{"compound": "sodium nickel vanadium oxide (Na2NiVO4)", "space_group": "C2/m", "method": "DFT-PBE", "cell volume per atom [A^3/atom]": 10.5}
{"compound": "Tl4Ga4SSe7", "space_group": "Pm", "system": "biaxially strained by +3% in the (001) plane, cell otherwise fixed", "method": "rev-vdW-DF2", "average distance from each atom to its closest neighbor [Å]": 2.565, "shortest S nearest-neighbour distance [Å]": 2.637, "maximum distance from S to its first-shell neighbors [Å]": 2.639}
{"compound": "TiNBr", "system": "sheet", "method": "DFT-PBEsol", "IP [eV]": 6.31}
{"compound": "scandium lead tantalum oxide (ScPb2TaO6)", "space_group": "Pmm2", "system": "ε_biax = +2% in the (001) plane", "method": "HSE03", "calculated Eg [eV]": 3.47}
{"compound": "intermetallic Fe2CoPd", "space_group": "Cmmm", "system": "ε_biax = +2% in the (010) plane", "method": "PET-OMat-S (machine-learned potential)", "cell volume per atom [A^3/atom]": 12.8}
{"compound": "NiAs-type MnSb", "space_group": "P63/mmc", "system": "+2% biaxial strain in the (0001) plane, other dimensions held", "method": "DFT-PBE", "remark": "doubtful", "strain-induced change in total energy [meV atom⁻¹]": 6.218}
{"compound": "intermetallic MnFe6Co", "space_group": "P4/mmm", "method": "MEAM (force field)", "bulk modulus K [GPa]": 179}
{"compound": "Na2LiNi3O6", "space_group": "P-1", "system": "-4.5% biaxial strain in the (010) plane", "method": "PET-OMat-S (machine-learned potential)", "cell volume per atom [A^3/atom]": 9.2}
{"compound": "SnSiGe2", "space_group": "P-4m2", "method": "HSEsol", "remark": "doubtful: the step to a band edge, which was taken from another method's bands, may not hold here", "calculated Eg [eV]": 0.55}
{"compound": "gallium aluminum phosphide (GaAlP2)", "space_group": "Pmc2_1", "method": "DFT-PBE", "maximum distance from Ga to its first-shell neighbors [Å]": 2.394}
{"compound": "Pd5BiSn", "space_group": "R3m", "method": "DFT-PBEsol", "electronic DOS in a window of about ±0.2 eV centered on the Fermi energy [states/eV per atom]": 0.519}
{"compound": "potassium gold sulfide (KAuS)", "space_group": "Cmcm", "system": "uniaxially strained by -0.8% along [001]", "method": "DFT-PBEsol", "calculated Eg [eV]": 1.90}
{"compound": "GeBiSbSe4", "space_group": "R3m", "method": "DFT (LDA)", "remark": "without LO-TO splitting", "top zone-centre optical mode [cm-1]": 209}
{"compound": "SnWS3Se", "space_group": "P3m1", "method": "DFT-PBEsol", "remark": "doubtful: it includes the strain energy of another functional's geometry", "E_f [eV per atom]": -0.38}
{"compound": "calcite CaCO3", "space_group": "R-3c", "method": "DFT (LDA)", "remark": "doubtful: it includes the strain energy of another functional's geometry", "total energy with respect to the Pnma structure [meV atom⁻¹]": -14.48}
{"compound": "wurtzite InN", "space_group": "P63mc", "system": "-1% uniaxial strain along [0001]", "method": "GFN1-xTB (tight binding)", "lowest zone-center optical phonon frequency (negative if imaginary) [cm-1]": 67.10}